Calculated properties

| compound | case | method | remark | result |
|---|---|---|---|---|
| amorphous InGaZnO4 | O atom (of those within 4 Å) whose 1s level changes most at an O vacancy holding one H (charge +1) | LAK on r2SCAN geometries | such values missed their lab check; a learned potential made the glass; some sites aren't minima in HSE06; some sites include a lasting rearrangement of the glass | size of the quadrupole coupling C_Q of ¹⁷O (mean over the 4 sites where it's bonded to 1 In, 1 Ga and 2 Zn) 1.73 MHz; size of the quadrupole coupling C_Q of ¹⁷O (mean over the 3 sites where it's bonded to 1 In and 3 Zn) 2.29 MHz |
| amorphous InGaZnO_x (In/Ga/Zn molar ratio 2/1/2) | hydroxyl's O at interstitial H (charge +1) | r2SCAN | such values missed their lab check; a learned potential made the glass; some sites aren't minima in HSE06; some sites include a lasting rearrangement of the glass | size of the quadrupole coupling C_Q of ¹⁷O (mean over 14 sites) 4.96 MHz; size of the quadrupole coupling C_Q of ¹⁷O (lowest of 14 sites) 3.50 MHz; size of the quadrupole coupling C_Q of ¹⁷O (highest of 14 sites) 6.64 MHz; scatter (1σ) of the size of the quadrupole coupling C_Q of ¹⁷O (over 14 sites) 0.80 MHz; size of the quadrupole coupling C_Q of ¹⁷O (mean over the 3 sites where it's bonded to 2 In and 1 Zn) 4.40 MHz; size of the quadrupole coupling C_Q of ¹⁷O (mean over the 3 sites where it's bonded to 1 In and 1 Zn) 5.10 MHz |